Q: What does LAK on r2SCAN geometries give for a Zn atom (bonded to 4 O; 2.87 Å from the defect) at interstitial H (charge +1; as a hydroxyl; nearest metals Ga at 2.4 Å, Zn at 2.4 Å, Zn at 2.5 Å, Zn at 2.9 Å and Zn at 3.0 Å) in amorphous gallium-zinc oxide (1:2 Ga:Zn) (remark: such values missed their lab check; a learned potential made the glass; includes a lasting rearrangement of the glass)?
A: The nuclear quadrupole coupling constant C_Q of ⁶⁷Zn is 17.1 MHz.

Q: What does HSE06 on r2SCAN geometries give for a Zn atom (bonded to 4 O; 3.91 Å from the defect) at interstitial H (charge -1; as H on metal; nearest metals Zn at 1.6 Å, Zn at 1.7 Å, Zn at 2.0 Å, Zn at 2.6 Å and Zn at 3.4 Å) in amorphous indium-zinc oxide (1:3 In:Zn) (remark: such values missed their lab check; a learned potential made the glass; usually not the lowest form at this charge)?
A: The nuclear quadrupole coupling constant C_Q of ⁶⁷Zn is 15.1 MHz.